With r2SCAN, we obtain for RhPt3 (I4/mmm) a formation energy of -0.01 eV/atom.
With PBEsol, we obtain for Cs4Cu3NiAs4 (P1) a formation energy of -0.28 eV/atom.
With optB88-vdW, we obtain for Mo4W2C5Si (P3m1) (remark: doubtful: it includes the strain energy of another functional's geometry) a formation energy of -0.14 eV/atom.
With r²SCAN+rVV10, we obtain for Al3In3Ga2P2As6 (Cm) (remark: doubtful: it includes the strain energy of another functional's geometry) a formation energy of -0.46 eV/atom.
With HSE06, we obtain for Al2GaPdRh2Hf3 (Amm2) (remark: doubtful: it includes the strain energy of another functional's geometry) a formation energy of -0.99 eV/atom.
With PBEsol, we obtain for MgCd3Ta2Pd18 (I4mm) a formation energy of -0.42 eV/atom.
With PBEsol, we obtain for Ga2Cd2Au7 (C2/m) a formation energy of -0.13 eV/atom.
Calculations on PdCo2AuIn6 (Pm) with PBEsol yield a formation energy of -0.15 eV/atom.
Calculations on ordered Rb0.5K0.5C (Pnma) with rev-vdW-DF2 (remark: doubtful: it includes the strain energy of another functional's geometry) yield a formation energy of 0.18 eV/atom.
With SevenNet-0 (machine-learned potential), we obtain for Ta3TiMn8Al4 (Pm-3m) a formation energy of -0.35 eV/atom.
Calculations on HgScRbF6 (P312) with SOGGA yield a formation energy of -2.82 eV/atom.
Calculations on ordered Hf0.5Ti0.5Ni4 (P4/m) with HSE06 yield a formation energy of -0.19 eV/atom.
With HSE06, we obtain for CdNb2O6 (Amm2) a formation energy of -2.36 eV/atom.
With r2SCAN, we obtain for ZnPt2RhSc4 (R-3m) a formation energy of -1.06 eV/atom.
With LDA, we obtain for Sc3GeS2 (P-3m1) (remark: doubtful: it includes the strain energy of another functional's geometry) a formation energy of -1.74 eV/atom.
With PET-MAD-S 1.6 (machine-learned potential), we obtain for MgCuP (P63/mmc) a formation energy of -0.45 eV/atom.